compound & symmetry & system & method & result \\
\hline
tetragonal YSc2AlN4 & No. 119 & uniaxial ε_[100] = +1.5%, ε⊥ = 0 & GGA-PBE & mean distance to the nearest neighbour 2.190 Å; shortest distance from Y to its first shell of neighbours 2.298 Å; longest distance from Y to its first shell of neighbours 2.332 Å \\
monoclinic W5Mo3 & No. 3 & shear strain of +1.12% between the [001] and [010] directions & r2SCAN meta-GGA & mean distance to the nearest neighbour 2.728 Å; shortest distance from Mo to its first shell of neighbours 2.725 Å; longest distance from Mo to its first shell of neighbours 2.756 Å \\
lonsdaleite-type Sn & - & - & GGA-PBEsol & mean distance to the nearest neighbour 2.825 Å; lattice constant a 4.608 Å; lattice constant c 7.574 Å; mean distance from the Sn site to its 4 nearest neighbours 2.828 Å \\
orthorhombic Pb3Ge3Si4 & No. 44 & using the Sn3Ge3Si4 cell parameters & GGA-PBE & mean distance to the nearest neighbour 2.492 Å; mean distance from the Pb site to its 4 nearest neighbours 2.740 Å \\
cubic CsKPtF6 & No. 216 & uniaxial ε_[111] = +3%, ε⊥ = 0 & GGA-PBEsol & mean distance to the nearest neighbour 2.185 Å; shortest distance from F to its first shell of neighbours 1.951 Å; longest distance from F to its first shell of neighbours 1.953 Å \\
orthorhombic TiIrSi & No. 62 & uniaxial ε_[010] = +3.6%, ε⊥ = 0 & GGA-PBEsol & mean distance to the nearest neighbour 2.493 Å; shortest distance from Si to its first shell of neighbours 2.397 Å; longest distance from Si to its first shell of neighbours 2.755 Å \\
thortveitite-type Mg2As2O7 & No. 12 & uniaxial ε_[100] = +2%, ε⊥ = 0 & GGA-PBE & mean distance to the nearest neighbour 1.781 Å; shortest distance from As to its first shell of neighbours 1.706 Å; longest distance from As to its first shell of neighbours 1.748 Å \\
NaAgLi2H8N4 & C2 & +3.6% uniaxial strain along [001], other dimensions held & GGA-PBEsol & mean distance to the nearest neighbour 1.309 Å; shortest distance from N to its first shell of neighbours 1.031 Å; longest distance from N to its first shell of neighbours 1.039 Å \\
WVS4 & - & sheet, biaxial in-plane strain ε = +1.5% & GGA-PBE & mean distance to the nearest neighbour 2.387 Å; height between the outermost atoms 3.017 Å; shortest distance from V to its first shell of neighbours 2.370 Å; longest distance from V to its first shell of neighbours 2.402 Å \\
Pb2InAsO6 & P4/mmm & on the lattice of Pb2InNbO6 & DFT-LDA & mean distance to the nearest neighbour 2.116 Å; mean distance from the As site to its 6 nearest neighbours 1.940 Å \\
monoclinic GaAl5Sb6 & No. 6 & shear strain of +3.38% between the [010] and [100] directions & GGA-PBEsol & mean distance to the nearest neighbour 2.654 Å; shortest distance from Sb to its first shell of neighbours 2.646 Å; longest distance from Sb to its first shell of neighbours 2.686 Å \\
tetragonal CrO & No. 131 & +1.6% equibiaxial strain in (001), other strain components zero & r2SCAN meta-GGA & mean distance to the nearest neighbour 2.008 Å; shortest distance from Cr to its first shell of neighbours 2.008 Å; longest distance from Cr to its first shell of neighbours 2.008 Å \\